Relaxed structures from a DFT study of these cases:
- C on Ga's site with added H near the interface of Al2O3 on GaN(0001)
- C on Ga's site near the interface of Al2O3 on GaN(0001)

They can include metastable forms and reference structures, such as a clean host or a free molecule. Learned potentials proposed many of the starting structures, and made any amorphous part.

A periodic cell (Al52CGa74H5N75O79, charge +5, net moment 1 μB), relaxed in HSE06:
286
Lattice="11.4785 0 0 -0.4415 11.47 0 -0.3313 -0.3754 23.6772" pbc="T T T"
N 7.872 5.484 0.039
N 8.759 2.446 0.103
N 2.544 4 0.073
N 10.969 4.778 0.127
N 0.819 10.079 0.069
N 6.561 0.164 0.243
N 0.354 1.687 0.198
N 4.77 6.255 0.168
N 6.983 8.544 0.161
N 3.935 9.356 0.216
N 1.705 7.052 0.26
N 10.057 7.821 0.285
N 9.179 10.895 0.263
Ga 5.191 1.481 0.661
Ga 2.179 2.196 0.674
Ga 7.371 3.728 0.654
Ga 4.329 4.465 0.735
Ga 2.58 10.625 0.717
Ga 8.319 0.728 0.836
Ga 10.483 3.008 0.755
Ga 1.239 5.23 0.783
Ga 9.583 5.992 0.78
Ga 6.573 6.742 0.764
Ga 3.506 7.56 0.804
Ga 0.351 8.33 0.798
Ga 5.701 9.824 0.829
Ga 10.976 11.342 0.765
Ga 8.701 9.087 0.853
N 5.206 1.453 2.667
N 2.125 2.218 2.662
N 10.505 2.978 2.72
N 7.404 3.729 2.672
N 4.319 4.501 2.712
N 1.231 5.259 2.735
N 9.609 6.01 2.743
N 6.538 6.799 2.74
N 2.562 10.636 2.742
N 8.3 0.697 2.782
N 3.449 7.569 2.757
N 0.352 8.313 2.781
N 8.726 9.105 2.797
N 5.662 9.867 2.781
N 10.964 11.384 2.768
Ga 0.806 10.097 3.193
Ga 3.454 0.983 3.295
Ga 0.371 1.737 3.316
Ga 5.651 3.231 3.317
Ga 2.564 3.993 3.337
Ga 7.836 5.498 3.341
Ga 4.777 6.28 3.347
Ga 1.699 7.021 3.345
Ga 10.024 7.792 3.333
Ga 3.898 9.349 3.341
Ga 6.521 0.198 3.364
Ga 8.73 2.492 3.357
Ga 10.942 4.757 3.363
Ga 6.964 8.575 3.399
Ga 9.169 10.887 3.371
N 6.519 0.204 5.34
N 3.434 1.011 5.29
N 0.366 1.753 5.307
N 8.738 2.48 5.334
N 5.637 3.254 5.295
N 2.548 4.015 5.311
N 10.934 4.772 5.338
N 7.821 5.528 5.31
N 4.748 6.333 5.32
N 1.677 7.025 5.314
N 9.998 7.796 5.309
N 3.861 9.377 5.34
N 6.965 8.62 5.367
N 0.775 10.109 5.445
N 9.188 10.895 5.366
Ga 11.346 0.029 5.849
Ga 0.272 8.146 5.832
Ga 2.639 10.726 5.797
Ga 5.209 1.495 5.946
Ga 7.396 3.752 5.939
Ga 4.319 4.538 5.915
Ga 9.567 6.005 5.947
Ga 6.521 6.82 5.945
Ga 8.285 0.705 5.973
Ga 2.115 2.266 5.973
Ga 10.49 3.001 5.966
Ga 1.22 5.248 5.971
Ga 3.419 7.583 5.954
Ga 8.734 9.106 5.983
Ga 5.638 9.895 5.969
H 0.835 9.936 6.449
N 8.354 0.65 7.944
N 5.149 1.467 7.906
N 2.108 2.311 7.94
N 10.515 2.955 7.939
N 7.396 3.746 7.897
N 4.309 4.579 7.867
N 9.571 6.021 7.909
N 6.525 6.869 7.903
N 3.353 7.643 7.918
N 0.281 8.245 7.876
N 5.524 9.926 7.931
N 0.235 -0.068 7.97
N 1.184 5.294 7.955
N 8.779 9.125 7.951
N 2.212 10.798 7.952
C 0.873 10.575 8.165
Ga 8.724 2.472 8.54
Ga 5.613 3.28 8.499
Ga 4.752 6.364 8.488
Ga 6.936 8.673 8.523
Ga 6.509 0.229 8.561
Ga 3.397 1.078 8.626
Ga 2.578 4.073 8.55
Ga 10.876 4.767 8.58
Ga 7.799 5.538 8.551
Ga 1.679 7.016 8.635
Ga 9.946 7.741 8.648
N 0.556 9.339 8.627
Ga 3.746 9.408 8.587
Ga 9.264 10.867 8.639
Ga 0.4 1.803 8.663
N 5.584 3.304 10.421
N 4.738 6.397 10.411
N 6.462 0.292 10.501
N 8.706 2.501 10.471
N 2.569 4.074 10.505
N 10.842 4.802 10.547
N 7.784 5.577 10.51
N 6.978 8.745 10.454
N 3.751 9.472 10.524
N 3.335 0.978 10.572
N 0.328 1.721 10.636
N 1.637 7.134 10.597
N 10.055 7.804 10.58
N 9.274 10.941 10.585
Ga 7.347 3.765 11.048
Ga 1.177 5.289 11.03
Ga 6.487 6.923 11.037
Ga 10.421 3.007 11.147
Ga 4.354 4.623 11.078
Ga 3.454 7.646 11.125
Ga 8.765 9.163 11.15
Ga 5.604 9.977 11.074
Ga 8.248 0.731 11.154
Ga 5.134 1.573 11.169
Ga 2.099 2.33 11.225
Ga 9.493 6.042 11.301
Ga 0.275 8.268 11.393
O 0.713 10.146 11.399
Ga 2.534 10.72 11.359
Ga -0.168 0.049 11.529
H 8.329 0.617 12.688
O 1.008 5.12 12.838
O 6.57 7.422 12.79
O 4.808 1.895 12.944
O 7.252 3.392 12.856
O 4.698 4.769 12.929
O 3.872 7.555 12.908
O 5.363 10.022 12.902
O 1.773 2.58 13.031
O 9.139 8.961 12.978
O 10.317 3.021 13.065
O 9.002 6.149 13.155
O 0.197 7.89 13.3
O 2.602 10.949 13.27
O -0.054 0.115 13.543
Al 8.105 7.662 13.638
Al 5.546 3.297 13.754
Al 0.386 3.7 13.786
Al 5.321 8.361 13.841
Al 8.629 2.902 13.881
Al 4.011 6.092 13.918
Al 0.814 6.388 14.04
Al 4.258 10.866 14.004
Al 1.14 11.158 14.312
Al 10.478 8.955 14.354
Al 2.707 2.515 14.534
O 8.576 1.286 14.703
O -0.367 5.225 14.817
O 2.433 6.188 14.761
O 6.998 8.544 14.848
Al 10.138 0.425 14.923
O 4.086 3.539 15.028
Al 9.277 5.706 14.96
O 5.106 6.843 15.037
O 4.341 9.428 15.028
O 5.231 0.606 15.159
O 6.636 2.929 15.197
O 8.956 3.975 15.179
O 9.649 7.56 15.195
O 0.597 9.734 15.235
O 9.411 10.199 15.238
O 1.27 3.298 15.335
O 2.17 0.983 15.395
Al 6.943 1.142 15.57
O 7.522 5.873 15.7
Al 7.937 9.578 15.964
Al 6.507 7.26 16.153
O 10.804 1.347 16.292
Al 7.469 4.127 16.322
O 7.026 10.975 16.389
Al 2.428 6.486 16.518
Al 0.981 2.004 16.643
Al -0.16 5 16.618
Al 4.092 9.141 16.718
Al 4.676 0.877 16.835
Al 4.353 3.949 16.755
O 0.742 6.442 16.819
O 2.562 8.239 16.767
Al 0.977 9.134 16.914
O 9.72 5.746 17.036
O 7.959 8.231 17.11
Al 9.609 7.541 17.18
O 6.294 1.454 17.289
O 3.82 2.345 17.345
O 5.948 4.444 17.39
O 3.247 5.206 17.406
O 5.318 7.992 17.357
O 10.786 8.877 17.414
O -0.008 3.458 17.479
O 4.031 10.736 17.536
Al 9.872 2.3 17.692
O 8.611 3.582 17.695
Al 7.293 0.25 18
O 1.59 1.421 18.242
O 8.842 0.925 18.27
O 1.598 9.843 18.468
Al 9.087 5.051 18.676
O 9.782 7.307 19.038
Al 3.301 2.313 19.085
Al 5.097 7.645 19.087
Al 10.32 9.249 19.141
Al 5.902 4.601 19.227
O 6.014 10.79 19.244
Al 1.585 -0.059 19.256
O -0.568 10.971 19.303
O 10.598 2.126 19.369
Al 0.32 3.417 19.413
O 2.134 3.696 19.356
O 10.742 4.925 19.432
Al 2.938 5.322 19.388
O 4.667 5.98 19.424
O 1.695 6.647 19.42
O 3.785 8.802 19.427
O 8.734 10.077 19.391
Al 4.188 10.627 19.445
Al 9.923 0.455 19.609
O 3.476 0.565 19.635
O 4.814 3.25 19.692
O 7.584 5.097 19.664
Al 1.982 8.44 19.675
Al -0.172 6.652 19.817
O 6.522 8.063 19.948
Al 7.169 9.638 19.885
O 0.183 8.504 20.122
O 1.632 -0.311 21.153
O 9.31 0.624 21.327
O 6.758 2.088 21.326
O 0.532 3.568 21.315
O 3.053 5.131 21.308
O 4.047 10.598 21.363
O 3.397 2.27 21.521
O 5.834 4.764 21.508
O 2.091 8.631 21.499
Al 5.264 2.93 21.555
O 8.993 3.837 21.578
Al 7.631 5.102 21.642
O 10.808 6.292 21.553
O 7.274 9.723 21.65
Al 3.208 0.434 21.68
O 8.041 6.885 21.719
O 4.858 7.622 21.754
O 10.065 9.248 21.76
Al 0.511 9.562 21.763
Al 8.367 2.12 21.886
Al 2.241 3.635 21.857
Al 10.627 4.503 21.922
Al 6.657 8.039 21.895
Al 4.499 5.879 21.976
Al 3.708 8.981 22.035
Al 9.647 7.506 22.121
Al 8.794 10.474 22.102
H 6.264 -0.253 22.9
H -0.001 1.297 22.855
H 1.377 6.703 22.918
N 5.274 2.858 23.642
N 3.121 0.509 23.661

A periodic cell (Al52CGa74H5N75O79, charge +5, net moment 1 μB), relaxed in HSE06:
286
Lattice="11.4785 0 0 -0.4415 11.47 0 -0.3313 -0.3754 23.6772" pbc="T T T"
N 7.875 5.485 0.041
N 0.816 10.073 0.031
N 8.756 2.442 0.093
N 2.544 3.996 0.096
N 10.964 4.785 0.116
N 6.57 0.155 0.233
N 0.362 1.688 0.217
N 4.775 6.259 0.16
N 1.707 7.062 0.244
N 6.984 8.543 0.16
N 3.939 9.349 0.205
N 9.176 10.889 0.248
N 10.059 7.825 0.28
Ga 5.208 1.475 0.638
Ga 2.185 2.192 0.688
Ga 10.475 3.018 0.734
Ga 7.377 3.729 0.654
Ga 4.348 4.47 0.715
Ga 2.567 10.6 0.704
Ga 10.978 11.318 0.747
Ga 8.326 0.721 0.833
Ga 1.228 5.254 0.763
Ga 9.584 6.003 0.785
Ga 6.576 6.744 0.765
Ga 3.505 7.559 0.806
Ga 0.352 8.342 0.807
Ga 5.699 9.818 0.83
Ga 8.704 9.084 0.857
N 5.238 1.451 2.642
N 10.486 2.997 2.698
N 7.405 3.733 2.674
N 4.349 4.511 2.69
N 1.216 5.292 2.715
N 9.614 6.019 2.749
N 6.545 6.8 2.741
N 2.555 10.601 2.688
N 10.953 11.364 2.714
N 8.31 0.695 2.779
N 2.13 2.216 2.764
N 3.449 7.561 2.76
N 0.353 8.328 2.76
N 8.729 9.099 2.801
N 5.662 9.862 2.783
Ga 3.517 0.891 3.213
Ga 0.285 1.695 3.233
Ga 2.585 4.085 3.249
Ga 5.658 3.227 3.316
Ga 7.845 5.504 3.347
Ga 3.89 9.345 3.348
Ga 0.8 10.106 3.324
Ga 6.54 0.187 3.366
Ga 8.722 2.492 3.359
Ga 10.941 4.764 3.364
Ga 4.787 6.292 3.351
Ga 1.681 7.057 3.363
Ga 10.05 7.802 3.356
Ga 6.97 8.575 3.404
Ga 9.179 10.878 3.374
N 3.472 0.927 5.235
Ga 2.138 2.238 5.22
N 6.531 0.198 5.342
N 0.334 1.715 5.261
N 8.746 2.476 5.338
N 5.635 3.239 5.296
N 2.556 4.055 5.263
N 10.942 4.756 5.341
N 7.838 5.528 5.317
N 4.753 6.322 5.325
N 1.659 7.05 5.334
N 10.046 7.812 5.333
N 3.851 9.378 5.346
N 0.782 10.111 5.307
N 6.966 8.618 5.372
N 9.209 10.893 5.369
Ga -0.061 -0.058 5.849
Ga 2.527 10.657 5.832
Ga 5.205 1.472 5.943
Ga 7.404 3.749 5.939
Ga 4.329 4.53 5.918
Ga 9.596 6.026 5.948
Ga 6.53 6.818 5.946
Ga 3.416 7.581 5.948
Ga 0.327 8.316 5.877
Ga 8.305 0.692 5.971
Ga 10.504 2.985 5.969
Ga 1.21 5.277 5.973
Ga 8.748 9.099 5.975
Ga 5.625 9.89 5.964
H 1.941 2.269 7.219
N 8.354 0.642 7.949
N 5.137 1.455 7.909
N 10.52 2.933 7.949
N 7.39 3.738 7.899
N 4.3 4.566 7.871
N 9.58 6.009 7.916
N 6.527 6.859 7.906
N 3.355 7.63 7.923
N 0.286 8.255 7.899
N 5.524 9.918 7.934
N 2.213 10.796 7.934
N 0.242 -0.079 7.958
N 1.187 5.285 7.962
N 8.777 9.112 7.952
C 0.877 10.563 8.145
N 2.081 2.307 8.216
Ga 8.716 2.465 8.543
Ga 5.609 3.269 8.505
Ga 4.755 6.359 8.49
Ga 6.937 8.665 8.521
Ga 6.511 0.217 8.56
Ga 2.587 4.121 8.614
Ga 10.879 4.754 8.59
Ga 7.804 5.531 8.551
Ga 1.67 7.022 8.636
Ga 9.958 7.735 8.647
Ga 3.748 9.395 8.585
Ga 9.259 10.849 8.636
Ga 3.425 1.019 8.676
N 0.575 9.344 8.655
Ga 0.318 1.75 8.764
N 5.58 3.294 10.428
N 4.739 6.388 10.414
N 6.461 0.285 10.503
N 8.704 2.495 10.477
N 7.783 5.569 10.514
N 6.975 8.738 10.454
N 3.747 9.464 10.527
N 3.337 0.96 10.61
N 2.572 4.077 10.553
N 10.842 4.789 10.559
N 1.634 7.127 10.605
N 10.053 7.795 10.586
N 9.273 10.93 10.587
N 0.308 1.703 10.703
Ga 6.488 6.917 11.039
Ga 7.344 3.758 11.053
Ga 4.362 4.62 11.1
Ga 1.172 5.29 11.055
Ga 3.452 7.636 11.128
Ga 8.762 9.152 11.15
Ga 5.601 9.969 11.077
Ga 8.248 0.721 11.155
Ga 5.14 1.564 11.188
Ga 10.407 3.006 11.182
Ga 2.099 2.321 11.253
Ga 9.49 6.037 11.306
Ga 0.271 8.261 11.402
O 0.707 10.136 11.431
Ga 2.531 10.699 11.384
Ga 11.294 0.027 11.569
H 8.335 0.609 12.69
O 6.571 7.42 12.792
O 7.25 3.388 12.863
O 4.707 4.769 12.945
O 0.998 5.116 12.858
O 3.871 7.55 12.911
O 5.358 10.018 12.905
O 4.809 1.896 12.957
O 9.138 8.96 12.983
O 1.769 2.576 13.055
O 10.309 3.019 13.091
O 9 6.145 13.162
O 0.193 7.885 13.312
O 2.599 10.941 13.29
O -0.061 0.107 13.566
Al 8.104 7.66 13.642
Al 5.547 3.296 13.767
Al 0.381 3.698 13.808
Al 5.321 8.356 13.845
Al 8.618 2.9 13.9
Al 4.009 6.091 13.927
Al 4.258 10.859 14.015
Al 0.808 6.386 14.058
Al 1.137 11.154 14.33
Al 10.475 8.951 14.362
Al 2.705 2.514 14.555
O 8.571 1.279 14.712
O -0.373 5.221 14.832
O 2.432 6.186 14.771
Al 10.132 0.42 14.94
O 6.997 8.54 14.853
O 4.087 3.538 15.038
Al 9.272 5.703 14.968
O 5.106 6.841 15.042
O 4.342 9.421 15.036
O 5.228 0.603 15.166
O 6.64 2.926 15.204
O 8.954 3.972 15.196
O 9.644 7.556 15.202
O 0.593 9.728 15.246
O 9.406 10.193 15.25
O 2.165 0.98 15.411
O 1.27 3.299 15.354
Al 6.938 1.137 15.578
O 7.519 5.869 15.708
Al 7.931 9.574 15.972
Al 6.504 7.257 16.159
O 10.799 1.348 16.302
Al 7.467 4.126 16.336
O 7.02 10.971 16.396
Al 2.426 6.483 16.528
Al -0.165 5.001 16.63
Al 0.975 2.003 16.655
Al 4.09 9.136 16.727
Al 4.671 0.875 16.842
Al 4.35 3.947 16.765
O 0.738 6.443 16.823
O 2.559 8.236 16.776
Al 0.973 9.128 16.923
O 9.717 5.746 17.048
O 7.953 8.227 17.117
Al 9.603 7.54 17.188
O 6.289 1.452 17.296
O 3.814 2.343 17.349
O 5.944 4.442 17.399
O 3.245 5.204 17.414
O 5.314 7.986 17.362
O 10.781 8.873 17.423
O -0.014 3.458 17.489
O 4.027 10.733 17.539
Al 9.866 2.304 17.701
O 8.607 3.584 17.708
Al 7.29 0.249 18.007
O 8.838 0.928 18.271
O 1.584 1.422 18.253
O 1.598 9.844 18.47
Al 9.085 5.055 18.686
O 9.777 7.303 19.047
Al 3.294 2.31 19.087
Al 5.096 7.641 19.092
Al 5.9 4.6 19.238
Al 10.312 9.245 19.151
O 6.009 10.787 19.246
Al 1.581 -0.062 19.261
O -0.572 10.966 19.308
O 10.594 2.123 19.376
Al 0.318 3.411 19.42
O 2.129 3.694 19.359
O 10.74 4.921 19.444
Al 2.935 5.316 19.394
O 4.661 5.978 19.434
O 1.695 6.643 19.42
O 3.787 8.802 19.425
O 8.725 10.078 19.378
Al 4.186 10.628 19.448
Al 9.919 0.452 19.607
O 3.476 0.566 19.636
O 4.805 3.25 19.695
O 7.58 5.1 19.668
Al 1.985 8.437 19.671
Al -0.171 6.651 19.82
O 6.528 8.053 19.942
Al 7.165 9.631 19.878
O 0.186 8.5 20.117
O 1.631 -0.31 21.152
O 9.303 0.62 21.322
O 6.754 2.083 21.311
O 0.532 3.563 21.324
O 3.05 5.124 21.316
O 4.043 10.6 21.365
O 3.392 2.268 21.53
O 5.834 4.761 21.504
O 2.095 8.629 21.489
Al 5.264 2.927 21.55
O 8.989 3.834 21.574
Al 7.631 5.101 21.646
O 10.809 6.294 21.552
O 7.265 9.721 21.641
Al 3.204 0.433 21.682
O 8.041 6.882 21.719
O 4.861 7.621 21.743
O 10.053 9.244 21.733
Al 0.51 9.556 21.753
Al 8.362 2.115 21.877
Al 2.238 3.63 21.869
Al 10.622 4.506 21.911
Al 6.659 8.037 21.895
Al 4.5 5.88 21.968
Al 3.71 8.977 22.03
Al 9.646 7.507 22.12
Al 8.787 10.469 22.093
H 6.281 -0.273 22.891
H 0.033 1.309 22.872
H 1.383 6.727 22.903
N 5.283 2.856 23.629
N 3.12 0.507 23.675

A periodic cell (Al52CGa74H5N75O79, charge +5, net moment 1 μB), relaxed in HSE06:
286
Lattice="11.4785 0 0 -0.4415 11.47 0 -0.3313 -0.3754 23.6772" pbc="T T T"
N 7.875 5.491 0.045
N 0.817 10.084 0.048
N 8.76 2.449 0.107
N 2.545 4.005 0.083
N 10.97 4.785 0.141
N 6.56 0.167 0.248
N 0.356 1.692 0.196
N 4.769 6.261 0.177
N 6.98 8.549 0.164
N 3.929 9.358 0.217
N 1.704 7.059 0.261
N 10.059 7.829 0.285
N 9.178 10.896 0.265
Ga 5.187 1.481 0.669
Ga 2.178 2.197 0.687
Ga 7.374 3.733 0.661
Ga 4.33 4.469 0.745
Ga 2.568 10.627 0.733
Ga 8.321 0.728 0.841
Ga 10.488 3.01 0.763
Ga 1.242 5.244 0.797
Ga 9.587 6.005 0.794
Ga 6.574 6.748 0.773
Ga 3.5 7.565 0.819
Ga 0.355 8.348 0.815
Ga 5.694 9.826 0.835
Ga 10.983 11.342 0.774
Ga 8.704 9.089 0.864
N 5.208 1.457 2.676
N 2.131 2.224 2.672
N 10.51 2.988 2.725
N 7.409 3.738 2.678
N 4.324 4.508 2.719
N 1.238 5.275 2.747
N 6.542 6.804 2.747
N 2.56 10.642 2.721
N 10.964 11.395 2.74
N 8.304 0.701 2.785
N 9.618 6.025 2.755
N 3.449 7.575 2.768
N 0.36 8.332 2.766
N 8.733 9.108 2.806
N 5.663 9.869 2.786
Ga 3.452 0.967 3.304
Ga 0.37 1.729 3.313
Ga 5.655 3.236 3.317
Ga 2.566 4.002 3.338
Ga 7.847 5.511 3.345
Ga 3.887 9.365 3.345
Ga 0.803 10.116 3.323
Ga 6.527 0.199 3.362
Ga 8.737 2.497 3.354
Ga 10.95 4.766 3.366
Ga 4.777 6.291 3.351
Ga 1.686 7.05 3.366
Ga 10.056 7.811 3.356
Ga 6.971 8.583 3.402
Ga 9.188 10.895 3.367
N 6.538 0.203 5.344
N 3.434 0.982 5.31
N 0.369 1.736 5.31
N 8.748 2.484 5.335
N 5.646 3.256 5.301
N 2.55 4.029 5.316
N 10.946 4.772 5.343
N 7.845 5.542 5.317
N 4.758 6.335 5.328
N 1.666 7.064 5.339
N 10.054 7.824 5.334
N 3.859 9.387 5.347
N 0.787 10.117 5.308
N 6.973 8.627 5.375
N 9.213 10.9 5.367
Ga -0.055 -0.042 5.817
Ga 2.536 10.673 5.801
Ga 5.212 1.482 5.912
Ga 2.117 2.266 5.937
Ga 10.508 2.993 5.948
Ga 7.413 3.761 5.925
Ga 4.323 4.542 5.905
Ga 9.605 6.038 5.936
Ga 6.534 6.827 5.938
Ga 3.421 7.593 5.942
Ga 0.335 8.329 5.875
Ga 8.314 0.7 5.956
Ga 1.223 5.286 5.962
Ga 8.756 9.109 5.967
Ga 5.629 9.896 5.956
N 8.378 0.646 7.945
N 5.19 1.471 7.901
N 2.12 2.311 7.931
N 10.527 2.957 7.935
N 7.416 3.753 7.892
N 4.319 4.577 7.87
N 9.591 6.026 7.908
N 6.537 6.871 7.904
N 3.368 7.64 7.927
N 0.3 8.262 7.902
N 5.532 9.924 7.937
N 2.232 10.781 7.933
N 0.264 -0.085 7.969
N 1.198 5.293 7.963
N 8.792 9.124 7.952
C 0.896 10.56 8.147
Ga 6.54 0.216 8.526
Ga 3.437 1.07 8.494
Ga 8.738 2.473 8.519
Ga 5.635 3.292 8.466
Ga 2.587 4.073 8.538
Ga 7.821 5.549 8.53
Ga 4.764 6.366 8.476
Ga 6.953 8.675 8.509
Ga 0.404 1.802 8.633
Ga 10.89 4.77 8.567
Ga 1.683 7.023 8.623
Ga 9.975 7.747 8.633
Ga 3.747 9.409 8.574
Ga 9.303 10.86 8.614
N 0.595 9.341 8.676
H 2.116 0.563 10.129
N 5.609 3.318 10.399
N 4.761 6.383 10.409
N 6.485 0.269 10.486
N 3.037 0.844 10.489
N 8.708 2.498 10.459
N 2.585 4.073 10.512
N 10.85 4.799 10.544
N 7.804 5.59 10.501
N 6.994 8.747 10.45
N 3.774 9.451 10.534
N 0.323 1.723 10.641
N 1.65 7.129 10.602
N 10.067 7.8 10.578
N 9.303 10.931 10.576
Ga 7.388 3.798 11.032
Ga 1.18 5.295 11.03
Ga 6.505 6.927 11.03
Ga 8.309 0.714 11.132
Ga 10.419 3.011 11.137
Ga 4.366 4.623 11.077
Ga 3.469 7.617 11.116
Ga 8.782 9.154 11.141
Ga 5.619 9.952 11.08
Ga 5.426 1.639 11.227
Ga 2.065 2.394 11.271
Ga 9.51 6.048 11.3
Ga 0.277 8.25 11.399
O 0.716 10.123 11.465
Ga 2.559 10.592 11.462
Ga -0.165 0.045 11.556
H 8.311 0.602 12.669
O 7.223 3.341 12.825
O 1.002 5.11 12.839
O 6.582 7.423 12.786
O 4.791 1.88 12.879
O 4.692 4.751 12.934
O 3.883 7.555 12.903
O 5.358 10.025 12.907
O 9.145 8.961 12.974
O 1.757 2.576 13.069
O 10.296 3.014 13.058
O 8.998 6.136 13.152
O 0.197 7.877 13.311
O 2.608 10.936 13.32
O -0.062 0.121 13.559
Al 8.118 7.659 13.644
Al 5.517 3.283 13.764
Al 0.348 3.71 13.798
Al 5.336 8.349 13.846
Al 8.605 2.891 13.876
Al 4.016 6.093 13.911
Al 4.268 10.839 14.04
Al 0.813 6.377 14.053
Al 1.12 11.157 14.34
Al 10.473 8.949 14.352
Al 2.65 2.525 14.593
O 8.557 1.272 14.688
O -0.383 5.211 14.805
O 2.444 6.173 14.75
O 6.997 8.542 14.847
Al 10.12 0.424 14.939
O 4.073 3.498 15.031
Al 9.269 5.696 14.969
O 5.113 6.831 15.03
O 4.36 9.408 15.048
O 5.218 0.619 15.152
O 6.628 2.925 15.184
O 8.937 3.963 15.171
O 9.626 7.56 15.179
O 0.583 9.724 15.243
O 9.403 10.194 15.242
O 2.134 0.985 15.42
O 1.227 3.309 15.361
Al 6.937 1.138 15.576
O 7.515 5.866 15.701
Al 7.93 9.574 15.969
Al 6.504 7.254 16.158
O 10.77 1.352 16.305
Al 7.462 4.127 16.332
O 7.022 10.976 16.393
Al 2.434 6.482 16.508
Al -0.154 4.99 16.61
Al 0.94 2.001 16.678
Al 4.089 9.131 16.741
Al 4.667 0.879 16.846
Al 4.345 3.938 16.767
O 0.739 6.45 16.758
O 2.558 8.235 16.76
Al 0.966 9.112 16.92
O 9.727 5.743 16.997
O 7.949 8.221 17.105
Al 9.598 7.531 17.17
O 6.289 1.455 17.285
O 3.807 2.339 17.36
O 5.94 4.435 17.39
O 3.238 5.198 17.392
O 5.315 7.977 17.36
O 10.772 8.857 17.423
O -0.023 3.456 17.49
O 4.026 10.735 17.532
Al 9.847 2.328 17.721
O 8.605 3.619 17.707
Al 7.285 0.251 18.01
O 8.823 0.945 18.285
O 1.567 1.417 18.256
O 1.582 9.837 18.463
Al 9.092 5.121 18.687
O 9.749 7.234 19.018
Al 3.306 2.315 19.116
Al 5.091 7.639 19.096
Al 10.307 9.258 19.143
Al 5.905 4.602 19.237
O 6.002 10.79 19.246
Al 1.577 -0.063 19.261
O -0.581 10.97 19.304
O 10.589 2.13 19.383
Al 0.318 3.417 19.429
O 2.131 3.696 19.351
O 10.754 4.924 19.418
Al 2.933 5.319 19.397
O 4.659 5.973 19.413
O 1.688 6.642 19.401
O 3.774 8.799 19.402
O 8.715 10.072 19.355
Al 4.179 10.623 19.454
Al 9.914 0.461 19.613
O 3.471 0.559 19.626
O 4.82 3.248 19.697
O 7.579 5.111 19.669
Al 1.97 8.433 19.669
Al -0.18 6.64 19.821
O 6.516 8.064 19.948
Al 7.16 9.639 19.888
O 0.16 8.482 20.101
O 1.626 -0.314 21.146
O 9.3 0.62 21.326
O 6.759 2.093 21.325
O 0.531 3.576 21.322
O 3.051 5.132 21.309
O 4.033 10.59 21.359
O 3.384 2.271 21.504
O 5.83 4.77 21.51
O 2.079 8.628 21.483
Al 5.268 2.934 21.568
O 8.993 3.842 21.583
O 10.796 6.288 21.55
O 7.272 9.726 21.647
Al 3.199 0.432 21.692
Al 7.63 5.108 21.654
O 8.037 6.892 21.72
O 4.848 7.623 21.745
O 10.055 9.249 21.737
Al 0.503 9.564 21.772
Al 8.367 2.123 21.893
Al 2.237 3.639 21.874
Al 10.624 4.504 21.944
Al 6.652 8.043 21.904
Al 4.495 5.88 21.991
Al 3.693 8.977 22.045
Al 9.644 7.509 22.13
Al 8.79 10.475 22.114
H 6.263 -0.248 22.906
H 0.005 1.306 22.854
H 1.378 6.71 22.919
N 5.273 2.861 23.643
N 3.119 0.513 23.659
